Calculated properties

| crystal | symmetry | system | functional | remark | result |
|---|---|---|---|---|---|
| tetragonal tritin tetraoxide | P4<sub>2</sub>/mbc, tetragonal | electrons as charge carriers | HSE06+SOC | - | highest power factor over relaxation time (300 K) 8.5 ×10¹⁰ W/(m K² s); highest power factor over relaxation time (600 K) 19 ×10¹⁰ W/(m K² s); highest power factor over relaxation time (900 K) 29 ×10¹⁰ W/(m K² s) |
| rhombohedral TlDySe<sub>2</sub> | R-3m, rhombohedral | electrons as charge carriers | HSE | - | highest power factor over relaxation time (300 K) 30 ×10¹⁰ W/(m K² s); highest power factor over relaxation time (600 K) 75 ×10¹⁰ W/(m K² s); highest power factor over relaxation time (900 K) 120 ×10¹⁰ W/(m K² s) |
| monoclinic rubidium tetraiodozincate | P2<sub>1</sub>/m, monoclinic | electrons as charge carriers | r2SCAN+SOC | - | highest power factor over relaxation time (with a coefficient of at least 100 microvolt per K, 300 K) 4.9 ×10¹⁰ W/(m K² s) |
| LiBNH5 | Pbca | electrons | HSE06+SOC | - | highest power factor over relaxation time (300 K) 3.1 ×10¹⁰ W/(m K² s); highest power factor over relaxation time (600 K) 9.1 ×10¹⁰ W/(m K² s); highest power factor over relaxation time (900 K) 16 ×10¹⁰ W/(m K² s) |
| monoclinic Ba<sub>6</sub>BiP<sub>3</sub> | P2<sub>1</sub>/m, monoclinic | electrons as charge carriers | HSE06+SOC | - | highest power factor over relaxation time (with a coefficient of at least 100 microvolt per K, 300 K) 5.8 ×10¹⁰ W/(m K² s) |
| tetragonal Li<sub>3</sub>CuO<sub>3</sub> | P4<sub>2</sub>/mnm, tetragonal | electrons as charge carriers | r2SCAN+SOC | - | highest power factor over relaxation time (300 K) 11 ×10¹⁰ W/(m K² s); highest power factor over relaxation time (600 K) 19 ×10¹⁰ W/(m K² s); highest power factor over relaxation time (900 K) 19 ×10¹⁰ W/(m K² s) |
| tetragonal Ba<sub>4</sub>Zr<sub>3</sub>TiO<sub>12</sub> | I4mm, tetragonal | hole-type charge carriers | HSE06+SOC | - | highest power factor over relaxation time (300 K) 30 ×10¹⁰ W/(m K² s); highest power factor over relaxation time (600 K) 54 ×10¹⁰ W/(m K² s); highest power factor over relaxation time (900 K) 62 ×10¹⁰ W/(m K² s) |
| orthorhombic SrNb<sub>6</sub>O<sub>16</sub> | Amm2, orthorhombic | electrons as charge carriers | r2SCAN+SOC | - | highest power factor over relaxation time (300 K) 12 ×10¹⁰ W/(m K² s); highest power factor over relaxation time (600 K) 23 ×10¹⁰ W/(m K² s); highest power factor over relaxation time (900 K) 36 ×10¹⁰ W/(m K² s) |
| monoclinic Mg<sub>2</sub>Si<sub>2</sub>As<sub>3</sub>P | C2, monoclinic | hole-type charge carriers | r2SCAN+SOC | - | highest power factor over relaxation time (300 K) 21 ×10¹⁰ W/(m K² s); highest power factor over relaxation time (600 K) 46 ×10¹⁰ W/(m K² s); highest power factor over relaxation time (900 K) 59 ×10¹⁰ W/(m K² s) |
| rock-salt stannous selenide | Fm-3m, cubic | hole-type charge carriers | r2SCAN+SOC | The undoped crystal's own electrons and holes change the coefficient by 10 μV/K or more up to 10¹⁸ per cm³ at 300 K, up to 10¹⁹ at 600 K and up to 10²⁰ at 900 K, and the second set's often at heavier doping and lower temperature too. Those values, of which some even have their sign reversed, hang on the gap, and on giving electrons and holes the same relaxation time. r2SCAN usually makes a gap too narrow. HSE06 gives these bands a gap of 0.20 eV | highest power factor over relaxation time (300 K) 31 ×10¹⁰ W/(m K² s); highest power factor over relaxation time (600 K) 86 ×10¹⁰ W/(m K² s); highest power factor over relaxation time (900 K) 150 ×10¹⁰ W/(m K² s) |
| monoclinic bismuth zinc titanate | Cm, monoclinic | electrons as charge carriers | r2SCAN+SOC | - | highest power factor over relaxation time (with a coefficient of at least 100 microvolt per K, 300 K) 2.7 ×10¹⁰ W/(m K² s); highest power factor over relaxation time (with a coefficient of at least 100 microvolt per K, 600 K) 7.2 ×10¹⁰ W/(m K² s) |
| monoclinic CsLiF<sub>2</sub> | C2/c, monoclinic | electrons as charge carriers | HSE06+SOC | - | highest power factor over relaxation time (300 K) 2.9 ×10¹⁰ W/(m K² s); highest power factor over relaxation time (600 K) 8.0 ×10¹⁰ W/(m K² s); highest power factor over relaxation time (900 K) 15 ×10¹⁰ W/(m K² s) |
| Ba2CuScO4 | P4/mmm | holes | r2SCAN+SOC | - | highest power factor over relaxation time (300 K) 23 ×10¹⁰ W/(m K² s); highest power factor over relaxation time (600 K) 28 ×10¹⁰ W/(m K² s); highest power factor over relaxation time (900 K) 26 ×10¹⁰ W/(m K² s) |
| monoclinic yttrium pentaphosphide | P2<sub>1</sub>/m, monoclinic | electrons as charge carriers | r2SCAN+SOC | The undoped crystal's own electrons and holes change the coefficient by 10 μV/K or more up to 10¹⁹ per cm³ at 600 K and up to 10¹⁹ at 900 K, and the second set's often at heavier doping and lower temperature too. Those values hang on the gap, and on giving electrons and holes the same relaxation time. r2SCAN usually makes a gap too narrow. HSE06 gives these bands a gap of 0.70 eV | highest power factor over relaxation time (300 K) 3.8 ×10¹⁰ W/(m K² s); highest power factor over relaxation time (600 K) 11 ×10¹⁰ W/(m K² s); highest power factor over relaxation time (900 K) 21 ×10¹⁰ W/(m K² s) |
| triclinic potassium biselenite | P-1, triclinic | electrons as charge carriers | HSE06+SOC | - | highest power factor over relaxation time (300 K) 11 ×10¹⁰ W/(m K² s); highest power factor over relaxation time (600 K) 25 ×10¹⁰ W/(m K² s); highest power factor over relaxation time (900 K) 37 ×10¹⁰ W/(m K² s) |
| monoclinic Na<sub>2</sub>SrMg(PO<sub>4</sub>)<sub>2</sub> | C2/c, monoclinic | electrons as charge carriers | r2SCAN+SOC | - | highest power factor over relaxation time (300 K) 2.9 ×10¹⁰ W/(m K² s); highest power factor over relaxation time (600 K) 8.1 ×10¹⁰ W/(m K² s); highest power factor over relaxation time (900 K) 15 ×10¹⁰ W/(m K² s) |